PdNi2AgSn2 [Cmmm], +2.4% biaxial strain in the (100) plane by PET-OMat-S (machine-learned potential) (remark: without LO-TO splitting) → highest Γ-point phonon frequency 217 1/cm